Computed values

- Mo single atom on defective free-standing 1H-WS₂ monolayer with one missing W atom, adatom binding site, substrate supercell of 80 atoms: HSE06+rVV10 on r²SCAN+rVV10 geometries E_HOMO − E_vac (atom side) -6.20 eV, ε_LUMO relative to E_vac on the atom's side -3.87 eV
- cubic scandium trialuminide (Al₃Sc) in Pm3̄m, cubic, free-standing 0.78 nm diameter [110] nanowire, 16 atoms/cell, cell formula Al₁₂Sc₄: RPBE on rescaled r²SCAN geometries (remark: not checked against measurements) energy per atom relative to the bulk crystal at 0 K 0.731 eV atom⁻¹, excess energy per unit nominal surface area at 0 K 1.30 J/m2
- hcp Ru(0001) / one sheet of 2H-TaS2 / hcp Ru(0001) junction, bottom→top, matched at 13:9:13 surface cells, ≤ 1.3% strain, relative twists 14° then 14° between adjacent close-packed rows, zigzag edge direction of the sheet: vdW-DF-cx (remark: the same calculation in r2SCAN missed its lab check; an idealized interface) work of adhesion (between the 2H-TaS2 and the upper Ru) 2.12 J/m²
- isolated Mo⁰–Mo⁰ atom pair, best candidate found for the electronic ground state: scalar-relativistic r²SCAN excitation energy from the lowest to the next electron configuration found at 1.4 Å 0.59 eV, excitation energy from the lowest to the next electron configuration found at 1.5 Å 0.67 eV, excitation energy from the lowest to the next electron configuration found at 1.6 Å 0.81 eV
- TiN(111), with a full layer of O in the places of the next N, and H on one O in three, surface O atom (bonded to 3 Ti; accepting an H bond from N; 0.1 Å below the adsorbate-free surface's top heavy atom) beside intact adsorbed NMe3, coverage 1.08 per nm²: r²SCAN on r²SCAN+rVV10 geometries (remark: an idealized termination; the hole is probably overscreened in this small cell) QTAIM charge of O in the presence of the core hole, including the hole's charge -0.82 e
- hydrolysis of the Ge–Si bond in the SiGe cluster model GeHF₂-SiH₃ by H2O in aqueous solution, +3 explicit H2O, pure H2O, associative: ωB97M-V/SMD//B3LYP-D4 (remark: this method missed its lab check; ωB97M-V's barriers for Ge and SiGe are far above those from measured etch rates) gas-phase electronic energy term in the Gibbs free energy barrier ΔG‡ at 25 °C 141.0 kJ/mol, implicit solvation term in ΔG‡ (25 °C) -11.3 kJ/mol, zero-point energy contribution to the Gibbs free energy of activation at 25 °C -5.0 kJ/mol, thermal enthalpy contribution to the Gibbs free energy of activation at 25 °C 0.0 kJ/mol, ΔG‡ − ΔH‡ at 25 °C (entropic term, −TΔS‡) 41.0 kJ/mol
- cubic copper (Cu) in Fm3̄m, cubic, Mn-N pair (Mn on Cu's site and interstitial N), supercell of 108 sites, pair distance 1.85 Å, 4 shared host neighbours, N with 5 neighbouring Cu: r2SCAN meta-GGA relaxation volume change ΔV_rel on pairing -1.2 Å³, largest displacement among the host lattice atoms 0.15 Å, net Bader charge of manganese 0.82 e, d_min(Mn-Cu) 2.51 Å, offset Δr(Mn) from the lattice site 0.10 Å, net Bader charge of nitrogen -1.26 e
- pristine Ru(0001), (cyclopentadienyl)tris(dimethylamido)hafnium adsorbed on a full inhibitor layer of benzaldehyde (bound by benzaldehyde → C7H5O* + ½ H2; 2.5 per nm²), less one molecule per cell,, surface cell area 1.57 nm², p = 10 Pa: transition-state theory on r²SCAN+rVV10 (remark: not checked against measurements; with estimated vibrations) log10 of the equilibrium fractional coverage of the molecular (non-dissociated) precursor state at 250 °C, ignoring its reactions -4.6
- amorphous mixed oxide of indium, gallium and zinc in the atomic proportions 2:1:2, Zn atom (bonded to 4 O; 2.25 Å from the defect) at an O vacancy holding one H (charge -1; as H on metal; the missing O was bonded to 3 In and 1 Ga; nearest metals Ga at 1.6 Å, In at 2.2 Å, In at 2.4 Å, In at 2.5 Å and Ga at 3.4 Å): LAK on r²SCAN geometries (remark: such values missed their lab check; a learned potential made the glass; the structure isn't a minimum in HSE06; it may ionize in a larger cell; metals trap two of the electrons, and in HSE06 such forms are almost never as stable as charge +1) ⁶⁷Zn quadrupole coupling constant (C_Q) 29.7 MHz
- silicon (Si), complex of substitutional N and substitutional C, charge 0, spin 1/2, about C3v symmetry, nucleus: Si with 4 Si at 2.35 to 2.38 Å, 3.38 Å from the atom with the most spin, mean of 3 alike: r²SCAN on HSE06 geometries (remark: sensitive to the k-mesh; rough, as it's sensitive to the k-mesh; the isotropic part lacks core polarization) ²⁹Si isotropic hyperfine coupling constant -33.6 MHz, ²⁹Si anisotropic hyperfine parameter b (with A∥ = a + 2b) -6.83 MHz
- nitrogen substituting for oxygen in amorphous indium zinc oxide with In:Zn = 2:1, O site, pre-defect bonds to In of 2.04/2.05/2.11 Å, EF = EC, vs. ½N₂ and ½O₂: DD-PBE0 (remark: a learned potential made the glass; not checked against measurements, and a related check on crystals missed; one site in one model) formation energy in charge state -1 4.02 eV
- reaction Al(dmap)I* → AlI* + dmap* on Al/Ni-terminated NiAl(110), dmap: 1-dimethylamino-2-propoxide: harmonic transition-state theory on r²SCAN+rVV10//rev-vdW-DF2 (remark: the same calculation in rev-vdW-DF2 missed its lab check on barriers) log₁₀ of the forward rate constant kf (s⁻¹) at 200 °C -5.0, log₁₀ of the forward rate constant kf (s⁻¹) at 300 °C -1.8, log₁₀ of the forward rate constant kf (s⁻¹) at 400 °C 0.5, lg(k_rev/s⁻¹) at 300 °C, site-normalised, unit coverages 6.7